{"compound": "In4Ga2P3Sb3", "space_group": "C2, monoclinic", "system": "neutral gallium antisite on the phosphorus site (next to 1 Ga and 3 In), 24-atom cell, from the pure elements", "method": "r²SCAN", "remark": "doubtful", "E_f [eV]": 1.6}
{"compound": "VMoC", "space_group": "P3m1, trigonal", "system": "neutral molybdenum monovacancy, 27-atom cell, from the pure elements", "method": "r²SCAN", "E_f [eV]": 3.5}
{"compound": "Ga2Al2AsSb3", "space_group": "Pmm2, orthorhombic", "system": "neutral aluminum monovacancy, 32-atom cell, from the pure elements", "method": "GGA-PBEsol", "E_f [eV]": 2.5}
{"compound": "Ti4NiAgAl6", "space_group": "Imm2, orthorhombic", "system": "neutral aluminum monovacancy (site 2 of 6), 24-atom cell, from the pure elements", "method": "DFT-LDA", "remark": "doubtful: it includes the strain energy of another functional's geometry", "E_f [eV]": 2.4}
{"compound": "Ag3BiTe4", "space_group": "C2/m, monoclinic", "system": "neutral tellurium monovacancy (next to 4 Ag and 2 Bi), 24-atom cell, from the pure elements", "method": "PET-OMat-S (machine-learned potential)", "E_f [eV]": 0.8}
{"compound": "Ba2Pd4ZnIn3", "space_group": "C222, orthorhombic", "system": "neutral palladium monovacancy (site 2 of 3), 30-atom cell, from the pure elements", "method": "HSE", "remark": "doubtful: it includes the strain energy of another functional's geometry", "E_f [eV]": 1.2}
{"compound": "Ga7P2As2Sb3", "space_group": "Cm, monoclinic", "system": "neutral antimony antisite on the phosphorus site (site 2 of 2), 28-atom cell, from the pure elements", "method": "PBEsol+D3(BJ)", "remark": "doubtful: it includes the strain energy of another functional's geometry", "E_f [eV]": 0.4}
{"compound": "CdHg7S4Se4", "space_group": "Pm, monoclinic", "system": "neutral mercury monovacancy (site 3 of 7), 32-atom cell, from the pure elements", "method": "DFT-LDA", "remark": "doubtful: it includes the strain energy of another functional's geometry", "E_f [eV]": 2.5}
{"compound": "CaH2CdO2Cl2", "space_group": "P3m1, trigonal", "system": "neutral cadmium antisite on the calcium site, 32-atom cell, from the pure elements", "method": "GGA-PBEsol", "E_f [eV]": 4.2}
{"compound": "CaYPt2", "space_group": "P4/mmm, tetragonal", "system": "neutral calcium monovacancy, 32-atom cell, from the pure elements", "method": "HSE", "remark": "doubtful: it includes the strain energy of another functional's geometry", "E_f [eV]": 2.5}
{"compound": "Hf5Ge4", "space_group": "P63/mcm", "system": "neutral Hf vacancy (8-fold site), 36-atom cell, Ge-rich", "method": "N12", "E_f [eV]": 1.4}
{"compound": "MgZnGa4O8", "space_group": "R3m, rhombohedral", "system": "neutral oxygen monovacancy (next to 3 Ga and 1 Mg), 28-atom cell, from the pure elements", "method": "r²SCAN+rVV10", "E_f [eV]": 5.4}
{"compound": "BeCu2I4", "space_group": "I-42m, tetragonal", "system": "neutral iodine self-interstitial, 35-atom cell, from the pure elements", "method": "r²SCAN", "E_f [eV]": 2.2}
{"compound": "MnAu12Cu3", "space_group": "P4/mmm", "system": "neutral Cu-on-Au antisite (site 1 of 5), 32-atom cell, from the pure elements", "method": "GGA-PBEsol", "E_f [eV]": 0.2}
{"compound": "Y8InSn5", "space_group": "I-4, tetragonal", "system": "neutral yttrium monovacancy (site 2 of 2), 28-atom cell, from the pure elements", "method": "r²SCAN+SOC", "remark": "doubtful: it includes the strain energy of another functional's geometry", "E_f [eV]": 3.1}
{"compound": "Hf2Se3", "space_group": "R-3", "system": "neutral H interstitial, 30-atom cell, Se-rich", "method": "r²SCAN", "E_f [eV]": 0.3}
{"compound": "CuGePSe", "space_group": "R3m, rhombohedral", "system": "neutral selenium antisite on the copper site, 28-atom cell, from the pure elements", "method": "r²SCAN", "E_f [eV]": 2.7}
{"compound": "CuInTe2", "space_group": "R3m, rhombohedral", "system": "neutral copper self-interstitial, 28-atom cell, from the pure elements", "method": "GGA-PBEsol", "E_f [eV]": 0.9}
{"compound": "Sc2Fe3Ir", "space_group": "R-3m", "system": "neutral Fe-on-Sc antisite, 24-atom cell, from the pure elements", "method": "r²SCAN", "E_f [eV]": 1.5}
{"compound": "W7Mo", "space_group": "Im-3m, cubic", "system": "neutral tungsten antisite on the molybdenum site, 32-atom cell, Mo-rich", "method": "r²SCAN", "E_f [eV]": 0.0}
{"compound": "CoPdAu2In", "space_group": "P3m1, trigonal", "system": "neutral indium antisite on the gold site (11-fold site), 30-atom cell, from the pure elements", "method": "r²SCAN", "remark": "doubtful", "E_f [eV]": 0.0}
{"compound": "Mo2S2SeTe", "space_group": "P3m1", "system": "neutral Te-on-S antisite (site 2 of 2), 24-atom cell, from the pure elements", "method": "r²SCAN+D3(BJ)", "E_f [eV]": 1.2}
{"compound": "Hf2NbAg", "space_group": "P4/mmm, tetragonal", "system": "neutral hafnium antisite on the niobium site, 32-atom cell, from the pure elements", "method": "MACE-MPA-0 (machine-learned potential)", "E_f [eV]": 0.3}
{"compound": "Hg6S2Se3Te", "space_group": "P-4m2, tetragonal", "system": "neutral mercury monovacancy (site 2 of 3), 24-atom cell, from the pure elements", "method": "HSE", "remark": "doubtful: it includes the strain energy of another functional's geometry", "E_f [eV]": 1.1}
{"compound": "NaGeBiTe3", "space_group": "P3m1", "system": "neutral Bi interstitial, 24-atom cell, from the pure elements", "method": "GGA-PBEsol", "E_f [eV]": 2.6}
{"compound": "Ga5As4Sb", "space_group": "I-4m2, tetragonal", "system": "neutral gallium monovacancy (site 3 of 3), 30-atom cell, from the pure elements", "method": "GGA-PBEsol", "E_f [eV]": 2.1}
{"compound": "VWIr2", "space_group": "P4/mmm, tetragonal", "system": "neutral hydrogen interstitial defect, 32-atom cell, from the pure elements", "method": "rMS-RPBEl", "remark": "doubtful: it includes the strain energy of another functional's geometry", "E_f [eV]": 0.4}
{"compound": "GeSi4C2", "space_group": "Cm, monoclinic", "system": "neutral silicon monovacancy (site 4 of 8), 42-atom cell, from the pure elements", "method": "GGA-PBEsol", "E_f [eV]": -0.9}
{"compound": "Ba3In2O5Cl2", "space_group": "I4/mmm, tetragonal", "system": "neutral chlorine monovacancy, 24-atom cell, from the pure elements", "method": "r²SCAN", "E_f [eV]": 4.4}
{"compound": "K2NbRuO6", "space_group": "Fm-3m, cubic", "system": "neutral niobium monovacancy, 40-atom cell, from the pure elements", "method": "r²SCAN+SOC", "remark": "doubtful: it includes the strain energy of another functional's geometry", "E_f [eV]": 10.6}
{"compound": "PtVMoSe6", "system": "neutral molybdenum antisite on the selenium site (next to 2 Mo and 1 Pt) in a sheet, 27-atom cell, from the pure elements", "method": "HSE", "remark": "doubtful: it includes the strain energy of another functional's geometry", "E_f [eV]": 3.6}
{"compound": "Ta2Pd9Au", "space_group": "P4/mmm", "system": "neutral Pd-on-Ta antisite, 24-atom cell, from the pure elements", "method": "OFR2", "remark": "doubtful: it includes the strain energy of another functional's geometry", "E_f [eV]": 2.1}